Computed values

We ran LDA on neutral Va_La in LaCo₂Ge (space group R3̄m) (32-atom cell) and found that its largest shift of a host atom is 0.226 Å. We ran PBEsol on IrNi₂Pt₂Al₅ (space group Cm) and found that its volume is 14 Å³ per atom. When the (111) surface of L12 ZrIr3 (space group Pm-3m) (9.2 Å film) is calculated with PBE, the surface energy is 2.4 J/m². When Ta substituting for Nb in NbMoS4 (space group P-6m2) (under +3% of biaxial strain in the (0001) plane, 1 in 4) is calculated with optB88-vdW, the density of states within about 0.4 eV of the Fermi level is 0.364 states/eV per atom. When a sheet of WMoS2O2 is calculated with revPBE, the energy of mixing from WMoO4 and WMoS4 as such sheets is 45.35 meV/atom. When a vanadium-on-titanium substitution (site 2 of 3) in TiSiC₂ (space group P3m1) (1 in 9) is calculated with PBEsol (remark: doubtful), the net spin moment of the cell is 1.001 μB. We ran r²SCAN+rVV10 on a (0001)-oriented surface of ferric sulfide (Fe₂S₃) (space group R3̄c) (4.6 Å film) (remark: doubtful) and found that its density of states within about 0.2 eV of the Fermi level is 1.156 states/eV per atom. We ran PBE on neutral Cdᵢ in cadmium hafnate (CdHfO₃) (space group R32) (30-atom cell) and found that its calculated widest gap near the Fermi level is 0.682 eV and its calculated gap between filled and empty levels is 0.089 eV. When neutral Va_As in Ga₃AlP₃As (space group R3m) (32-atom cell) is calculated with PBE+D3(BJ), the calculated widest gap near the Fermi level is 0.457 eV and the calculated gap between filled and empty levels is 0.000 eV. We ran PET-OMat-S (machine-learned potential) on InAlPAs (space group R3m) and found that its volume is 25 Å³ per atom. When a neutral O interstitial in NbC (space group P63/mmc) (36-atom cell, Nb-rich) is calculated with SevenNet-0 (machine-learned potential), the defect formation energy is 0.2 eV. We ran LDA on the (010) surface of Sc2InAlN4 (space group C2/m) (4.8 Å film) and found that its calculated smallest direct gap is 0.284 eV. As measured, In2O3 (R-3c) has a band gap of 3.0 eV (corundum type, approximate). We ran RPBE on corundum-type indium(III) oxide and found that its calculated band gap is 1.0 eV. When ordered In₀.₅Ga₀.₅N(010) (space group Pmc2₁) (11.8 Å film) is calculated with HSE06@PBE, the electron affinity is 4.6 eV. We ran PBEsol on Ga₃PAs₂(010) (space group Imm2) (5.9 Å film) and found that its electron affinity is 4.9 eV. We ran PBEsol on NiPd₃SiGe₃ (space group Pm) and found that its volume is 15 Å³ per atom. When RuPtPd₄Bi₆ (space group R3̄) is calculated with PBEsol, the density is 12.49 g/cm³, the mean distance to the nearest neighbour is 2.757 Å, the lattice constant a is 7.376 Å, the lattice constant c is 16.73 Å, the mean distance from Pt to its 8 nearest neighbours is 2.841 Å and the mean distance from Ru to its 8 nearest neighbours is 2.785 Å. When YFe₂B₂(100) (space group I4/mmm) (3.6 Å film) is calculated with vdW-DF-cx, the density of states within about 0.2 eV of the Fermi level is 0.718 states/eV per atom, the spin polarisation near the Fermi level is -35.43 % and the largest spin moment on one atom is 2.013 μB. When InAl₄As₄Sb(010) (space group Imm2) (4.1 Å film) is calculated with LDA, the electron affinity is 4.0 eV. We ran PET-OMat-S (machine-learned potential) on PtNi₄Al₅(110) (space group P4/mmm) (8.2 Å film) and found that its surface energy is 1.4 J/m². We ran PBE on the (11-20) surface of GeSi2 (space group P3m1) (3.9 Å film, hydrogen-capped) and found that its distance between the film's outermost nuclei other than H is 1.957 Å and its shortest distance between two atoms other than H is 2.354 Å. We ran r2SCAN on neutral Va_Se (site 1 of 4) in ordered In₀.₇₅Ga₀.₂₅Se (space group Cm) (under +1% of biaxial strain in the (10-10) plane, 32-atom cell, from the pure elements) (remark: doubtful: it includes the strain energy of another functional's geometry) and found that its defect formation energy is 3.0 eV. When a (101)-oriented surface of tetrataenite (NiFe) (12.3 Å film) is calculated with PBEsol, the density of states within about 0.2 eV of the Fermi level is 0.824 states/eV per atom, the spin polarisation near the Fermi level is -58.12 % and the largest spin moment on one atom is 2.879 μB. When Ga_Al (next to 8 Al and 4 W) in W₂CoAl₅ (space group P4/mmm) (1 in 20) is calculated with LDA, the density of states within about 0.4 eV of the Fermi level is 0.531 states/eV per atom, the spin polarisation near the Fermi level is -36.00 %, the net spin moment of the cell is 6.193 μB and the largest spin moment on one atom is 1.159 μB. When neutral Va_Hf (next to 3 Se and 3 Te) in Hf₂SSe₂Te (space group P3m1) (24-atom cell, from the pure elements) is calculated with r²SCAN+rVV10+SOC (remark: doubtful: it includes the strain energy of another functional's geometry), the defect formation energy is 5.1 eV. When a sheet of PbF4 (space group I4/mmm) (3 layers) is calculated with r²SCAN+D3(BJ), the electron affinity is 8.4 eV. We ran HSE06@PBE on lanthanum tantalate (LaTaO₄) (space group Cmc2₁) and found that its calculated band gap is 5.3 eV. Experimentally, undoped BeSe (F-43m) has a band gap of 4.2 eV. We ran PBEsol on Cl substituting for Se in zinc-blende BeSe (space group F-43m) (1 in 27) and found that its calculated widest gap near the Fermi level is 2.478 eV and its calculated gap between filled and empty levels is 0.000 eV. We ran PET-MAD-S 1.6+D3(BJ) (machine-learned potential) on Zr₂IrAuSn₂ (space group R3m) and found that its volume is 22 Å³ per atom. When HfNbC2 (space group R-3m) is calculated with MACE-MPA-0 (machine-learned potential), the volume is 12 Å³ per atom. When GeSiN₂O(100) (space group P2₁) (9.6 Å film) is calculated with WC, the calculated band gap is 3.0 eV. Experimentally, Cu3Pd (Pm-3m) has a = 3.7 Å (L1_2 (AuCu3 type), composition approximate). When L12 Cu₃Pd is calculated with PBE, the density is 9.571 g/cm³, the mean distance to the nearest neighbour is 2.631 Å, the lattice constant a is 3.721 Å, the mean distance from Pd to its 12 nearest neighbours is 2.631 Å and the mean distance from Cu to its 12 nearest neighbours is 2.631 Å.